compound & space group & system & theory & remark & result \\
\hline
Ru2Al3 & I4/mmm & +1.12% shear strain between [100] and [001] & LDA (VWN) & - & density of states within about 0.2 eV of the Fermi level 0.284 states/eV per atom \\
Hf1 In1 Nb1 & I4mm & - & PBEsol & - & density of states within about 0.2 eV of the Fermi level 1.071 states/eV per atom; mean Fermi velocity 2.417 10⁵ m/s; Drude plasma energy (mean over directions) 3.262 eV; Drude plasma energy (in the basal plane) 3.467 eV; Drude plasma energy (along c) 2.807 eV; resistivity times mean free path, ρλ (mean over directions) 13.51 10⁻¹⁶ Ω m² \\
Sc3TiAu4 & P4/mmm & - & HSE06 & - & density of states within about 0.2 eV of the Fermi level 0.493 states/eV per atom; spin polarisation near the Fermi level -4.53 %; largest spin moment on one atom 1.248 μB \\
Ir1 Rh1 S6 Sr1 & P312 & - & HISS & doubtful: it relaxed to a cell whose proportions differ from the given one's by over 8% & density of states within about 0.2 eV of the Fermi level 0.337 states/eV per atom \\
1T-MoTe2 & - & lattice parameters set to VTe2 values & rVV10+SOC & - & density of states within about 0.2 eV of the Fermi level 0.632 states/eV per atom \\
Al2 In1 & I4/mmm & - & rMS-RPBEl & - & density of states within about 0.2 eV of the Fermi level 0.437 states/eV per atom \\
O1 Ti6 & Cmmm & - & MS-PBEl & - & density of states within about 0.2 eV of the Fermi level 0.730 states/eV per atom \\
Co1 Nb1 Si1 & P4/nmm & - & r2SCAN & - & density of states within about 0.2 eV of the Fermi level 0.456 states/eV per atom; Drude plasma energy (mean over directions) 2.702 eV; Drude plasma energy (in the basal plane) 2.848 eV; Drude plasma energy (along c) 2.383 eV; resistivity times mean free path, ρλ (mean over directions) 22.16 10⁻¹⁶ Ω m²; resistivity times mean free path, ρλ (in the basal plane) 20.40 10⁻¹⁶ Ω m² \\
C2 Nb2 Ta1 & Immm & - & LDA & - & density of states within about 0.2 eV of the Fermi level 0.358 states/eV per atom \\
SrZnSi3 & I4mm & - & PBEsol & - & density of states within about 0.2 eV of the Fermi level 0.295 states/eV per atom; Drude plasma energy (mean over directions) 6.460 eV; Drude plasma energy (in the basal plane) 7.710 eV; Drude plasma energy (along c) 2.515 eV; resistivity times mean free path, ρλ (mean over directions) 12.72 10⁻¹⁶ Ω m²; resistivity times mean free path, ρλ (in the basal plane) 9.180 10⁻¹⁶ Ω m² \\
Cd2 Fe1 & Cmcm & - & HSE06 & - & density of states within about 0.2 eV of the Fermi level 0.349 states/eV per atom; spin polarisation near the Fermi level -23.59 %; largest spin moment on one atom 3.168 μB \\
Ga2 La1 Sb1 & P4/mmm & - & HSE06 & - & density of states within about 0.2 eV of the Fermi level 0.324 states/eV per atom \\
gray tin (Sn) & - & -1% strain applied along the [110] axis & PBEsol & - & density of states within about 0.2 eV of the Fermi level 0.070 states/eV per atom; energy relative to the unstrained cell 0.621 meV/atom; uniaxial stress, positive in tension -0.495 GPa \\
Ag1 Au1 Ca1 Pd1 & I-4m2 & - & WC & - & density of states within about 0.2 eV of the Fermi level 0.264 states/eV per atom; mean Fermi velocity 8.689 10⁵ m/s \\
Ga3 Nb1 V2 & C2/m & - & HISS & - & density of states within about 0.2 eV of the Fermi level 0.399 states/eV per atom \\
SrCuO2 & P4/mmm & on the lattice of CaCuO2 & PBEsol & - & density of states within about 0.2 eV of the Fermi level 0.176 states/eV per atom; mean Fermi velocity 6.731 10⁵ m/s; largest spin moment on one atom 0.000 μB \\
Hf1 Nb1 Te6 Zr1 & P3m1 & (0001) plane strained biaxially by +1.6% & rVV10 & - & density of states within about 0.2 eV of the Fermi level 0.508 states/eV per atom; energy relative to the unstrained cell 3.693 meV/atom; mean in-plane stress, positive in tension 1.284 GPa \\
Ge2 Mo1 Si2 W1 & Cm & - & HSE12s+SOC & - & density of states within about 0.2 eV of the Fermi level 0.064 states/eV per atom \\
Cu1 Ir1 Sr1 Zn1 & R3m & - & r2SCAN & - & density of states within about 0.2 eV of the Fermi level 0.424 states/eV per atom; mean Fermi velocity 5.076 10⁵ m/s \\
S2 V1 & R-3m & (0001)-plane biaxial strain: +1.6%, cell clamped out of plane & TM & - & density of states within about 0.2 eV of the Fermi level 0.429 states/eV per atom; mean Fermi velocity 3.356 10⁵ m/s; spin polarisation near the Fermi level 0.51 %; largest spin moment on one atom 0.711 μB \\
Cu1 N1 Ti3 & P63/mmc & - & HSE06 & - & density of states within about 0.2 eV of the Fermi level 0.455 states/eV per atom \\
Al1 Mn1 Ru1 W1 & F-43m & - & PBEsol & - & density of states within about 0.2 eV of the Fermi level 0.292 states/eV per atom; mean Fermi velocity 2.851 10⁵ m/s; shear modulus (Hill average) 133.9 GPa; Young's modulus (Hill average) 345.2 GPa; elastic constant C11 452.3 GPa; elastic constant C12 182.5 GPa \\
VWCN & Pm & - & HSE06 & - & density of states within about 0.2 eV of the Fermi level 0.067 states/eV per atom \\
Hf1 Mg1 Pd2 & Fm-3m & (111) plane strained biaxially by +2% & LAK & - & density of states within about 0.2 eV of the Fermi level 0.546 states/eV per atom; mean Fermi velocity 6.345 10⁵ m/s; energy relative to the unstrained cell 8.540 meV/atom; mean in-plane stress, positive in tension 3.711 GPa \\